* silicon (Si) (Fd-3m), In_Si at the 60° perfect dislocation, Burgers vector 1/2⟨110⟩, line along ⟨110⟩, glide plane (111), core structure: glide set, with a 5/7 ring and its core atoms paired along the line, one defect per 15.4 Å of line: DFT (r2SCAN) (remark: this method missed its lab check) binding energy to the dislocation (positive = attractive) at a Fermi level 0.21 eV above the VBM 1.21 eV, binding energy to the dislocation (positive = attractive) at a Fermi level 0.34 eV above the VBM 1.21 eV
* SiC (P63mc), V on Si's site at the C core of the basal 30° Shockley partial, 4H polytype, Burgers vector 1/3⟨1-100⟩, line along ⟨11-20⟩, glide plane (0001), core structure: glide set, with its core atoms paired along the line, one defect per 12.3 Å of line: DFT (r2SCAN) (remark: this method missed its lab check in Si) binding energy to the dislocation (positive = attractive) at a Fermi level 0.44 eV above the VBM 0.41 eV, binding energy to the dislocation (positive = attractive) at a Fermi level 1.85 eV above the VBM 1.13 eV
* gallium nitride (GaN) (P6_3mc), Al substituting for Ga at an undissociated basal screw dislocation, Burgers vector 1/3⟨11-20⟩, line along ⟨11-20⟩, core structure: shuffle set, in the middle of a six-membered ring, one defect per 12.7 Å of line: DFT (r2SCAN) (remark: this method missed its lab check in Si; only the best place tried, as it's hardly bound or is repelled) defect–dislocation interaction energy at defect charge q = 0, with attraction counted as positive -0.02 eV
* molybdenum (Mo) (Im-3m), substitutional V on the Mo site at the 1/2⟨111⟩ edge dislocation, b = 1/2⟨111⟩, line direction ⟨112⟩, slip plane (110), defect spacing of 7.7 Å along the line: DFT (PBEsol) (remark: the same calculation in r2SCAN missed its lab check in other metals) defect–dislocation interaction energy, with attraction counted as positive 0.29 eV
* gallium arsenide (GaAs) (F-43m), Cr_Ga at the As core of the 30° Shockley partial dislocation, Burgers vector 1/6⟨112⟩, line along ⟨110⟩, glide plane (111), core structure: glide set, with its core atoms paired along the line, one defect per 16.0 Å of line: dielectric-dependent r2SCAN hybrid on r2SCAN geometries (remark: the same calculation in r2SCAN missed its lab check in Si; includes the potential of a charged line, which depends on the cell) defect–dislocation interaction energy at defect charge q = -1, with attraction counted as positive 1.13 eV